* H2O on hydroxylated wz-ZnO(0001) with 5.6 nm⁻² bridging OH, intact molecule, surface coverage 0.92 nm^-2: r2SCAN+rVV10 (remark: the slab has an unscreened polarization field; a bond of the surface opens) shortest bond from adsorbate O to surface Zn 2.02 Å, shortest H-bond donated by the adsorbate (O–H···O, H···acceptor distance) 1.60 Å, largest O-H bond length change, adsorbed minus free molecule 0.056 Å